Q: What does DFT (LDA) give for orthorhombic Pd₆Cu₂AuZn₃ (space group Cmmm) (remark: doubtful: it includes the strain energy of another functional's geometry)?
A: The energy of mixing from Pd2AuZn and Pd2CuZn in the P4/mmm structure is 21.56 meV/atom.